Computed values

With PBEsol ΔSCF on r2SCAN+rVV10 geometries, we obtain for a surface O atom (bonded to Hf, and to Ti of the adsorbate; 0.2 Å above the adsorbate-free surface's top heavy atom) beside intact adsorbed TiCl4 on amorphous HfO2 with a surface OH density of 6.7 nm⁻² (0.84 nm⁻² coverage) (remark: its lab check passed, but had no case like this; one small patch, and a learned potential made the glass; a bond of the surface opens) an O 1s core-level binding energy (CLBE, from the surface's pre-adsorption vacuum level, aligned to one measured peak) of 534.86 eV and a ΔBE(O 1s) vs. the substrate peak of 0.35 eV.